Simulation summary

HSE06 ΔSCF on r²SCAN+rVV10 geometries run on surface-hydroxylated m-HfO₂(-111) (2.3 OH_t and 2.3 OH_br per nm²), surface Hf atom (bonded to 6 O, and to N of the adsorbate; 1.9 Å below the adsorbate-free surface's top heavy atom) beside intact adsorbed NF3, coverage 0.76 per nm² (remark: its lab check passed, but had no case like this; at best metastable, as a reacted form is lower; less sure for a transition metal in a compound) finished: EB(Hf 4f7/2) − EB(substrate Hf 4f7/2) = 0.21 eV
r²SCAN ΔSCF on r²SCAN+rVV10 geometries run on a-SiO₂ with OH coverage of 4.1 nm⁻², Hf atom (in H2HfO2; bonded to 2 O, and to 3 O of the surface) of the adsorbed product of the step O-H* + O-Hf(OH)3* → (O)2Hf(OH)2* + H2O (earlier: HfCl4 binds at O-H and loses Cl as HCl, then H2O replaces the grafted group's Cl with OH, releasing HCl (three times)), coverage 0.69 per nm² (remark: not checked against measurements; one small patch, and a learned potential made the glass; the surface is metastable, as it has a lower form; the product may have lower forms; less sure for a transition metal in a compound) finished: Hf 4f7/2 chemical shift referenced to the hafnium atom bonded to 4 Cl in the free HfCl₄ molecule = -1.18 eV, initial-state contribution to the Hf 4f7/2 core-level shift relative to Hf bonded to 4 Cl in gas-phase HfCl₄ = -1.06 eV, final-state term of ΔBE(Hf 4f7/2) vs. gas-phase HfCl₄ (reference Hf bonded to 4 Cl) = -0.12 eV